Relaxed structures from a DFT study of N on O's site near the interface of SiO2 on Si(001)

They can include metastable forms and reference structures, such as a clean host or a free molecule. Learned potentials proposed many of the starting structures, and made any amorphous part.

A periodic cell (H6NO85Si166, net moment 1 μB), relaxed in r2SCAN:
258
Lattice="12.1738 0 0 0 12.1738 0 -0.3008 0.1299 29.8115" pbc="T T T"
O 0.933 8.37 0.023
Si 3.083 0.827 0.052
O 5.957 6.038 0.105
Si 9.345 11.202 0.139
Si 2.395 9.088 0.403
O 10.384 10.014 0.495
Si 5.213 1.874 0.618
Si 4.445 5.559 0.615
Si 11.736 7.615 0.63
Si 7.084 10.537 0.637
Si 11.991 3.657 0.739
Si 7.456 6.585 0.656
Si 9.582 3.209 0.883
O 9.881 0.225 1.071
N 1.92 0.605 1.34
Si 3.483 7.388 1.798
Si 6.042 0.054 1.914
Si 12.135 5.727 1.922
Si 7.178 8.547 1.935
Si 10.868 9.349 1.944
Si 2.209 11.095 1.879
Si 1.114 2.061 2.008
Si 4.747 3.684 2.021
Si 8.416 4.906 2.002
Si 9.617 1.338 2.246
Si 1.752 6.585 3.226
Si 5.304 7.957 3.24
Si 4.16 11.492 3.213
Si 2.877 3.02 3.293
Si 10.261 5.487 3.348
Si 9.005 9.033 3.344
Si 0.434 10.325 3.255
Si 7.746 0.634 3.431
Si 6.61 4.218 3.355
Si 11.518 1.69 3.517
Si 3.542 1.159 4.603
Si 5.972 6.109 4.615
Si 1.101 8.456 4.569
Si 10.86 3.633 4.701
Si 2.344 4.84 4.678
Si 9.645 7.267 4.742
Si 4.755 9.729 4.661
Si 8.407 10.91 4.675
Si 7.17 2.44 4.777
Si 12.063 12.029 4.798
Si 1.754 0.552 6.037
Si 5.32 1.789 6.045
Si 0.51 4.259 6.041
Si 4.177 5.459 6.015
Si 7.783 6.67 6.04
Si 11.493 7.903 6.035
Si 2.911 9.094 5.981
Si 6.583 10.31 6.038
Si 9.034 3.027 6.072
Si 10.201 11.496 6.094
Si 9.632 1.191 7.412
Si 1.121 2.409 7.372
Si 4.756 3.633 7.391
Si 8.405 4.853 7.414
Si 12.081 6.076 7.401
Si 3.549 7.286 7.371
Si 7.198 8.492 7.411
Si 10.848 9.69 7.437
Si 2.337 10.908 7.391
Si 5.971 12.146 7.394
Si 11.469 1.817 8.746
Si 2.933 3.036 8.745
Si 7.797 0.598 8.755
Si 6.578 4.231 8.766
Si 10.247 5.471 8.754
Si 1.735 6.677 8.751
Si 5.371 7.883 8.762
Si 9.02 9.084 8.792
Si 0.506 10.343 8.764
Si 4.151 11.527 8.755
Si 3.541 1.205 10.097
Si 7.21 2.421 10.127
Si 10.876 3.65 10.115
Si 2.352 4.856 10.12
Si 5.97 6.052 10.141
Si 1.107 8.502 10.097
Si 4.77 9.716 10.115
Si 8.418 10.952 10.109
Si -0.095 12.186 10.117
Si 9.622 7.253 10.151
Si 2.931 9.1 11.444
Si 1.723 0.627 11.486
Si 5.368 1.811 11.453
Si 9.042 3.067 11.476
Si 0.545 4.242 11.48
Si 4.15 5.459 11.526
Si 7.796 6.639 11.519
Si 11.465 7.886 11.469
Si 6.591 10.355 11.466
Si 10.243 11.588 11.461
Si 9.67 1.265 12.827
Si -0.048 6.066 12.824
Si 7.173 8.514 12.796
Si 10.82 9.733 12.776
Si 2.315 10.927 12.77
Si 5.979 12.189 12.829
Si 1.167 2.452 12.899
Si 4.791 3.607 12.857
Si 8.431 4.831 12.929
Si 3.516 7.316 12.86
Si 8.976 9.167 14.125
Si 0.486 10.302 14.101
Si 4.122 11.523 14.132
Si 7.816 0.721 14.156
Si 11.48 1.88 14.228
Si 10.339 5.483 14.201
Si 5.356 7.952 14.175
Si 3.033 2.987 14.291
Si 6.563 4.202 14.286
Si 1.723 6.672 14.26
Si 9.708 7.377 15.449
Si 8.358 11.042 15.433
Si -0.109 12.134 15.437
Si 5.966 6.142 15.502
Si 3.577 1.077 15.625
Si 2.502 4.871 15.608
Si 1.038 8.524 15.568
Si 4.759 9.76 15.557
Si 7.149 2.372 15.741
Si 10.915 3.694 15.66
Si 7.931 6.573 16.669
Si 10.262 11.419 16.728
Si 1.77 0.092 16.826
Si 2.815 9.338 16.829
Si 6.43 10.913 16.772
Si 8.876 3.534 16.904
Si 0.685 4.318 16.938
Si 11.238 8.446 16.896
Si 5.537 1.038 16.974
Si 4.299 5.559 17.033
O 8.271 5.043 17.147
O 10.712 9.938 17.266
O 2.308 10.805 17.338
O 0.431 5.781 17.614
H 4.789 4.338 17.743
H 10.009 0.133 17.895
O 7.835 7.607 17.93
O 1.288 0.765 18.23
O 1.049 3.349 18.203
O 3.054 8.412 18.175
O 6.886 10.156 18.17
O 9.207 3.086 18.449
O 11.342 7.832 18.407
Si 4.139 7.299 18.664
Si 11.716 6.333 18.845
Si 7.025 8.678 18.821
O 10.385 5.439 18.949
O 5.527 8.087 18.973
Si 1.611 2.103 19.06
Si 4.641 1.37 19.169
O 3.226 2.211 19.238
Si 9.673 4.145 19.596
O 4.364 12.042 19.762
O 5.69 2.157 20.13
O 3.712 6.727 20.148
O 0.39 6.317 20.2
O 7.839 8.842 20.206
O 8.422 4.684 20.441
O 0.822 2.006 20.472
O 10.768 3.416 20.497
H 2.136 11.079 20.535
O 6.09 5.79 20.803
Si 3.467 11.452 21.004
O 8.073 1.536 21.091
H 2.407 7.977 21.064
O 8.728 11.19 21.125
O 10.641 0.881 21.173
Si 11.568 2.221 21.201
Si 4.716 6.404 21.404
Si 6.599 2.075 21.466
Si 7.284 4.975 21.524
Si 8.121 9.742 21.521
Si 9.149 0.471 21.669
Si 0.536 6.976 21.665
O 1.704 8.088 21.713
O 4.188 10.166 21.668
O 3.36 0.458 22.115
O 6.73 3.562 22.092
O 11.322 7.689 22.071
O 5.047 7.769 22.192
O 4.038 5.283 22.344
O 6.713 9.885 22.288
O 9.184 9.07 22.515
O 5.898 1.105 22.565
Si 5.225 9.332 22.57
O 11.802 2.703 22.728
O 0.81 5.734 22.664
O 7.79 5.878 22.772
Si 4.379 1.173 23.141
O 3.956 2.724 23.21
O 10.007 4.644 23.179
Si 10.389 8.291 23.228
O 9.069 0.544 23.29
Si 3.906 4.276 23.606
Si 11.016 3.571 23.846
Si 8.977 5.697 23.858
O 9.739 7.095 24.122
Si 1.101 5.358 24.199
O 11.275 9.235 24.211
O 4.979 9.538 24.167
O 2.479 4.543 24.302
O 11.359 0.368 24.499
O 4.315 0.386 24.562
Si 9.876 0.994 24.61
O 10.083 2.593 24.735
O -0.077 4.375 24.742
O 5.066 4.584 24.701
O 1.732 12.044 24.926
O 1.175 6.72 25.054
O 4.872 7.158 25.064
O 8.426 5.115 25.253
Si 5.438 8.624 25.426
O 7.062 8.588 25.586
Si 0.285 12.24 25.627
Si 3.15 0.184 25.66
Si 5.006 5.748 25.825
Si 11.182 9.475 25.821
O 9.124 0.48 25.926
O 9.594 9.517 26.098
O -0.224 10.839 26.298
O 3.04 1.619 26.425
O 2.238 8.713 26.42
Si 1.139 7.52 26.456
O 0.461 1.365 26.637
O 11.863 8.23 26.613
Si 8.083 9.313 26.619
Si 7.777 5.102 26.726
O 6.343 5.841 26.712
O 3.733 5.518 26.761
O 4.786 9.088 26.844
O 7.461 10.794 26.831
O 3.328 11.181 26.762
Si 1.756 2.192 27.238
O 7.436 3.599 27.193
Si 3.301 9.624 27.236
Si 8.3 12.126 27.195
O 1.767 3.82 27.253
O 1.44 6.432 27.632
O 7.262 1.063 27.709
Si 2.504 5.198 27.735
O 8.773 5.88 27.742
O 8.185 8.476 27.996
Si 7.27 2.527 28.384
O 9.312 11.742 28.399
O 1.898 1.795 28.786
Si 8.741 7.153 28.774
O 2.939 9.491 28.817
H -0.089 4.045 29.139
O 5.868 2.605 29.206
O 3.14 5.152 29.227
H 6.021 10.434 29.192
O 8.553 2.743 29.335
O 10.268 7.407 29.313

A periodic cell (H6NO85Si166, charge -1), relaxed in r2SCAN:
258
Lattice="12.1738 0 0 0 12.1738 0 -0.3008 0.1299 29.8115" pbc="T T T"
O 0.932 8.335 0.011
Si 3.081 0.648 0.099
O 5.966 6.047 0.117
Si 9.353 11.214 0.164
Si 2.391 9.064 0.413
O 10.394 10.027 0.508
Si 5.154 1.885 0.589
Si 4.461 5.551 0.642
Si 7.456 6.596 0.68
Si 11.733 7.623 0.65
Si 7.087 10.562 0.658
Si 11.982 3.686 0.758
Si 9.577 3.224 0.899
O 9.895 0.242 1.087
N 1.866 0.673 1.403
Si 2.273 11.138 1.734
Si 3.489 7.376 1.804
Si 6.04 0.097 1.908
Si 12.131 5.744 1.946
Si 7.181 8.566 1.948
Si 1.103 2.114 2.039
Si 4.77 3.676 2.029
Si 8.416 4.919 2.025
Si 10.894 9.374 1.962
Si 9.624 1.355 2.264
Si 1.756 6.601 3.24
Si 5.302 7.97 3.246
Si 0.491 10.37 3.211
Si 4.158 11.5 3.178
Si 2.885 3.052 3.301
Si 9.016 9.053 3.348
Si 7.744 0.65 3.429
Si 6.608 4.239 3.376
Si 10.258 5.504 3.369
Si 11.514 1.727 3.544
Si 3.536 1.163 4.585
Si 5.976 6.132 4.629
Si 1.099 8.496 4.552
Si 10.848 3.653 4.728
Si 2.349 4.859 4.693
Si 4.75 9.756 4.654
Si 8.41 10.93 4.678
Si 7.172 2.453 4.784
Si 9.645 7.29 4.754
Si 12.064 12.036 4.783
Si 1.75 0.565 6.026
Si 5.311 1.798 6.035
Si 4.18 5.481 6.027
Si 11.503 7.925 6.03
Si 2.911 9.111 5.975
Si 6.582 10.324 6.034
Si 9.024 3.044 6.091
Si 0.512 4.276 6.051
Si 7.783 6.692 6.053
Si 10.207 11.517 6.093
Si 9.63 1.203 7.42
Si 1.122 2.418 7.371
Si 4.755 3.642 7.39
Si 8.399 4.872 7.426
Si 12.082 6.097 7.404
Si 3.549 7.308 7.375
Si 7.199 8.514 7.42
Si 10.849 9.709 7.436
Si 2.336 10.924 7.385
Si 5.97 12.16 7.391
Si 11.47 1.829 8.749
Si 2.933 3.046 8.746
Si 7.794 0.611 8.757
Si 6.573 4.244 8.772
Si 10.248 5.487 8.758
Si 1.736 6.692 8.755
Si 5.37 7.9 8.767
Si 9.025 9.101 8.796
Si 0.508 10.357 8.763
Si 4.15 11.539 8.753
Si 3.541 1.216 10.098
Si 7.207 2.433 10.131
Si 10.876 3.662 10.116
Si 2.352 4.867 10.121
Si 5.966 6.066 10.145
Si 1.107 8.516 10.1
Si 4.769 9.732 10.118
Si 8.419 10.966 10.112
Si -0.094 12.197 10.119
Si 9.623 7.267 10.155
Si 2.931 9.111 11.448
Si 1.724 0.636 11.488
Si 5.367 1.821 11.457
Si 9.043 3.077 11.477
Si 0.546 4.251 11.482
Si 4.148 5.47 11.53
Si 7.796 6.65 11.521
Si 11.466 7.897 11.472
Si 6.592 10.367 11.469
Si 10.244 11.599 11.465
Si 9.671 1.274 12.831
Si -0.047 6.076 12.826
Si 7.172 8.524 12.799
Si 10.821 9.743 12.78
Si 2.315 10.936 12.774
Si 5.979 12.198 12.834
Si 1.167 2.46 12.902
Si 4.79 3.616 12.859
Si 8.432 4.84 12.931
Si 3.515 7.325 12.864
Si 8.977 9.174 14.129
Si 0.486 10.308 14.106
Si 4.123 11.529 14.136
Si 7.818 0.727 14.161
Si 11.481 1.886 14.232
Si 10.341 5.49 14.203
Si 5.357 7.958 14.178
Si 3.033 2.994 14.294
Si 6.564 4.208 14.287
Si 1.723 6.678 14.264
Si 8.36 11.048 15.439
Si -0.108 12.139 15.442
Si 5.968 6.148 15.504
Si 9.709 7.383 15.453
Si 3.577 1.083 15.629
Si 2.503 4.876 15.612
Si 1.039 8.529 15.575
Si 4.759 9.765 15.562
Si 7.15 2.379 15.745
Si 10.917 3.699 15.662
Si 7.932 6.577 16.67
Si 10.264 11.422 16.734
Si 1.771 0.093 16.829
Si 2.818 9.341 16.836
Si 6.431 10.916 16.776
Si 8.879 3.54 16.907
Si 0.687 4.318 16.942
Si 11.239 8.449 16.902
Si 5.538 1.041 16.976
Si 4.301 5.563 17.035
O 8.275 5.049 17.156
O 10.713 9.942 17.277
O 2.309 10.807 17.346
O 0.428 5.78 17.618
H 4.79 4.344 17.748
H 10.012 0.134 17.903
O 7.834 7.61 17.933
O 1.286 0.764 18.234
O 1.055 3.35 18.209
O 3.057 8.414 18.184
O 6.884 10.158 18.177
O 11.342 7.832 18.413
O 9.211 3.088 18.451
Si 4.141 7.297 18.669
Si 7.025 8.679 18.826
Si 11.718 6.333 18.85
O 10.387 5.44 18.966
O 5.529 8.086 18.983
Si 1.613 2.101 19.065
Si 4.643 1.362 19.169
O 3.227 2.202 19.245
Si 9.676 4.14 19.604
O 4.37 12.029 19.757
O 5.692 2.147 20.132
O 0.403 6.316 20.199
O 3.717 6.715 20.151
O 7.843 8.84 20.208
O 8.424 4.673 20.45
O 0.822 2.002 20.476
O 10.769 3.407 20.503
H 2.152 11.049 20.529
O 6.094 5.777 20.811
Si 3.478 11.437 21.002
O 8.074 1.523 21.093
H 2.416 7.96 21.075
O 8.731 11.18 21.139
O 10.642 0.873 21.178
Si 11.569 2.212 21.208
Si 4.718 6.389 21.409
Si 6.6 2.059 21.469
Si 7.286 4.961 21.534
Si 8.128 9.729 21.531
Si 9.151 0.463 21.68
Si 0.545 6.958 21.672
O 1.716 8.067 21.727
O 4.205 10.161 21.677
O 3.359 0.452 22.1
O 6.731 3.545 22.096
O 11.332 7.672 22.075
O 5.047 7.755 22.195
O 4.04 5.263 22.345
O 6.723 9.863 22.303
O 9.197 9.052 22.513
O 5.899 1.083 22.561
Si 5.231 9.316 22.583
O 11.805 2.69 22.734
O 0.814 5.706 22.658
O 7.792 5.86 22.783
Si 4.378 1.15 23.14
O 3.965 2.704 23.211
O 10.004 4.621 23.191
Si 10.398 8.273 23.234
O 9.069 0.541 23.299
Si 3.912 4.256 23.61
Si 11.02 3.553 23.859
Si 8.98 5.679 23.871
O 9.746 7.077 24.121
Si 1.107 5.338 24.198
O 11.283 9.214 24.216
O 4.984 9.511 24.177
O 2.482 4.519 24.299
O 4.314 0.34 24.543
O 11.356 0.333 24.498
Si 9.881 0.973 24.625
O 10.095 2.571 24.749
O -0.073 4.362 24.747
O 5.075 4.566 24.699
O 1.733 12 24.911
O 1.177 6.706 25.038
O 4.879 7.131 25.073
O 8.433 5.109 25.268
Si 5.445 8.597 25.44
O 7.07 8.576 25.592
Si 0.292 12.21 25.624
Si 3.15 0.14 25.65
Si 5.008 5.72 25.836
Si 11.19 9.446 25.831
O 9.125 0.466 25.937
O 9.602 9.489 26.102
O -0.217 10.81 26.3
O 3.048 1.582 26.395
O 2.253 8.666 26.417
Si 1.148 7.481 26.459
O 0.469 1.339 26.616
O 11.873 8.196 26.612
Si 8.089 9.302 26.63
Si 7.784 5.091 26.745
O 6.344 5.82 26.721
O 3.329 11.134 26.744
O 3.732 5.468 26.758
O 7.474 10.786 26.835
O 4.796 9.057 26.855
O 7.456 3.583 27.194
Si 3.304 9.584 27.248
Si 8.303 12.121 27.216
Si 1.781 2.113 27.27
O 1.801 3.745 27.32
O 1.437 6.368 27.61
O 7.267 1.059 27.723
Si 2.516 5.148 27.757
O 8.771 5.878 27.758
O 8.184 8.467 28.006
Si 7.264 2.527 28.402
O 9.317 11.743 28.416
O 1.917 1.608 28.768
Si 8.739 7.15 28.798
O 2.943 9.421 28.815
O 5.859 2.626 29.196
H -0.099 4.079 29.157
O 3.159 5.158 29.241
H 6.049 10.447 29.2
O 10.264 7.409 29.33
O 8.547 2.751 29.353

A periodic cell (H6NO85Si166, charge -1), relaxed in r2SCAN:
258
Lattice="12.1738 0 0 0 12.1738 0 -0.3008 0.1299 29.8115" pbc="T T T"
N 3.872 1.42 0.042
Si 2.254 1.188 0.085
O 5.982 6.073 0.106
Si 9.353 11.234 0.103
Si 2.475 8.826 0.425
O 10.435 10.114 0.514
O 1.788 11.812 0.452
Si 5.316 1.945 0.593
Si 11.719 7.664 0.647
Si 7.112 10.559 0.632
Si 4.515 5.508 0.658
Si 7.466 6.613 0.676
Si 11.914 3.96 0.75
O 9.825 0.345 0.945
Si 9.598 3.31 0.886
Si 2.275 10.817 1.675
Si 1.131 2.415 1.824
Si 6.12 0.115 1.869
Si 3.539 7.265 1.851
Si 7.201 8.584 1.932
Si 10.909 9.418 1.94
Si 8.414 4.959 2.033
Si 12.089 5.884 2.021
Si 4.86 3.685 2.054
Si 9.651 1.398 2.189
Si 4.156 11.581 3.054
Si 2.913 3.114 3.239
Si 5.327 8.001 3.245
Si 0.506 10.36 3.212
Si 1.767 6.618 3.28
Si 9.034 9.079 3.334
Si 7.801 0.672 3.41
Si 11.612 1.764 3.367
Si 6.641 4.284 3.409
Si 10.236 5.538 3.403
Si 3.536 1.212 4.513
Si 5.996 6.173 4.647
Si 1.124 8.511 4.576
Si 4.73 9.828 4.58
Si 10.884 3.636 4.665
Si 2.366 4.863 4.696
Si 8.442 10.959 4.663
Si 12.118 12.11 4.7
Si 7.209 2.469 4.771
Si 9.644 7.331 4.769
Si 1.781 0.599 5.99
Si 5.321 1.823 5.987
Si 0.519 4.279 6.029
Si 4.193 5.509 6.021
Si 11.514 7.946 6.035
Si 2.94 9.153 5.964
Si 6.578 10.367 5.986
Si 10.262 11.554 6.039
Si 9.068 3.054 6.063
Si 7.794 6.73 6.069
Si 9.665 1.218 7.396
Si 1.142 2.435 7.356
Si 4.775 3.66 7.365
Si 8.432 4.886 7.404
Si 12.098 6.106 7.387
Si 3.567 7.34 7.363
Si 7.193 8.563 7.399
Si 10.878 9.751 7.413
Si 2.354 10.962 7.367
Si 5.977 12.192 7.36
Si 7.813 0.63 8.725
Si 11.493 1.845 8.737
Si 2.955 3.067 8.728
Si 6.598 4.258 8.746
Si 10.267 5.505 8.748
Si 1.752 6.716 8.737
Si 4.168 11.567 8.736
Si 5.384 7.928 8.76
Si 9.035 9.143 8.763
Si 0.53 10.387 8.751
Si -0.077 0.044 10.115
Si 3.558 1.238 10.086
Si 7.228 2.449 10.109
Si 10.896 3.679 10.105
Si 2.372 4.889 10.103
Si 5.986 6.081 10.123
Si 9.633 7.298 10.125
Si 1.121 8.539 10.085
Si 4.778 9.758 10.108
Si 8.428 10.992 10.096
Si 5.386 1.838 11.444
Si 2.944 9.132 11.44
Si 1.744 0.654 11.48
Si 9.059 3.092 11.464
Si 0.567 4.27 11.469
Si 4.168 5.487 11.514
Si 7.812 6.67 11.502
Si 11.474 7.921 11.452
Si 6.603 10.387 11.457
Si 10.254 11.62 11.454
Si 9.677 1.29 12.824
Si 4.803 3.631 12.849
Si -0.037 6.096 12.807
Si 7.184 8.54 12.784
Si 10.829 9.761 12.768
Si 2.329 10.955 12.771
Si 5.991 12.215 12.826
Si 1.185 2.477 12.893
Si 8.444 4.856 12.916
Si 3.53 7.341 12.851
Si 8.986 9.19 14.119
Si 0.496 10.322 14.095
Si 4.138 11.548 14.137
Si 7.824 0.74 14.161
Si 11.495 1.897 14.215
Si 10.354 5.504 14.188
Si 1.733 6.692 14.249
Si 5.37 7.972 14.167
Si 3.049 3.006 14.292
Si 6.576 4.219 14.28
Si 9.717 7.395 15.439
Si 8.366 11.059 15.438
Si -0.099 12.152 15.43
Si 5.976 6.159 15.494
Si 3.593 1.097 15.639
Si 10.925 3.707 15.643
Si 2.502 4.889 15.605
Si 1.049 8.54 15.563
Si 4.773 9.777 15.556
Si 7.149 2.385 15.751
Si 7.942 6.586 16.659
Si 10.276 11.434 16.725
Si 1.779 0.102 16.821
Si 2.829 9.348 16.825
Si 6.44 10.922 16.785
Si 8.889 3.547 16.89
Si 0.686 4.319 16.938
Si 11.248 8.457 16.891
Si 5.54 1.045 17.017
Si 4.305 5.57 17.022
O 8.289 5.057 17.139
O 10.729 9.953 17.262
O 2.321 10.815 17.334
O 0.399 5.772 17.617
H 4.792 4.345 17.727
H 10.026 0.144 17.895
O 7.845 7.615 17.924
O 1.285 0.764 18.226
O 1.06 3.348 18.201
O 3.067 8.419 18.171
O 6.89 10.155 18.181
O 9.232 3.095 18.43
O 11.343 7.841 18.402
Si 4.144 7.297 18.662
Si 7.03 8.674 18.826
Si 11.703 6.341 18.853
O 10.358 5.47 18.99
O 5.536 8.076 18.976
Si 1.604 2.097 19.065
Si 4.624 1.346 19.232
O 3.215 2.198 19.265
Si 9.667 4.143 19.598
O 4.329 12.023 19.827
O 3.711 6.713 20.139
O 5.649 2.117 20.227
O 0.403 6.326 20.191
O 7.84 8.821 20.214
O 8.391 4.618 20.438
O 0.804 1.99 20.469
O 10.775 3.419 20.485
H 2.13 11.031 20.613
O 6.062 5.718 20.787
O 10.605 0.876 21.13
H 2.434 7.932 21.076
O 8.699 11.172 21.113
Si 3.466 11.394 21.077
O 8.027 1.505 21.165
Si 11.545 2.205 21.191
Si 4.701 6.351 21.397
Si 7.264 4.935 21.528
Si 8.122 9.719 21.533
Si 6.559 2.04 21.567
Si 9.136 0.442 21.678
Si 0.546 6.961 21.669
O 1.742 8.041 21.737
O 4.208 10.087 21.672
O 11.347 7.709 22.055
O 3.367 0.34 22.243
O 6.715 3.542 22.151
O 5.07 7.698 22.198
O 4 5.239 22.328
O 6.722 9.827 22.319
O 9.214 9.077 22.513
Si 5.235 9.258 22.592
O 5.868 1.089 22.691
O 11.765 2.665 22.724
O 0.773 5.703 22.657
O 7.784 5.88 22.737
O 3.888 2.685 23.18
O 9.974 4.612 23.165
Si 10.41 8.284 23.226
O 9.121 0.471 23.294
Si 4.335 1.138 23.259
Si 3.865 4.233 23.596
Si 10.981 3.541 23.841
Si 8.963 5.691 23.833
O 9.753 7.072 24.083
Si 1.067 5.325 24.195
O 11.291 9.194 24.239
O 4.975 9.435 24.186
O 2.441 4.507 24.29
O 11.355 0.346 24.614
Si 9.871 0.962 24.636
O 4.235 0.469 24.733
O 10.043 2.567 24.722
O -0.114 4.347 24.735
O 5.034 4.511 24.684
O 1.149 6.684 25.044
O 4.826 7.052 25.11
O 1.693 12.022 25.085
O 8.393 5.154 25.231
Si 5.424 8.513 25.45
O 7.049 8.506 25.605
Si 0.238 12.182 25.781
Si 3.095 0.151 25.853
O 9.044 0.479 25.909
Si 4.952 5.627 25.859
Si 11.163 9.391 25.857
O 9.565 9.432 26.084
O 11.903 10.745 26.37
Si 1.118 7.415 26.488
O 2.229 8.596 26.483
O 11.84 8.131 26.633
Si 8.054 9.282 26.624
Si 7.773 5.086 26.717
O 6.292 5.73 26.742
O 2.93 1.465 26.774
O 3.677 5.308 26.767
O 7.433 10.772 26.798
O 3.336 11.044 26.815
O 0.355 1.229 26.868
O 4.796 8.972 26.87
O 7.539 3.548 27.125
Si 8.274 12.099 27.196
Si 3.314 9.497 27.283
O 1.735 3.63 27.581
O 1.408 6.276 27.613
Si 1.636 1.972 27.665
O 8.742 5.907 27.728
O 7.312 1.055 27.808
Si 2.483 5.054 27.822
O 8.159 8.491 28.027
O 9.329 11.663 28.339
Si 7.383 2.563 28.397
Si 8.729 7.162 28.787
O 3.023 9.307 28.864
H -0.198 4.363 29.146
H 6.034 10.448 29.198
O 6.053 2.748 29.282
O 8.71 2.863 29.269
O 3.171 5.188 29.28
O 10.255 7.428 29.329
O 0.67 8.371 29.806
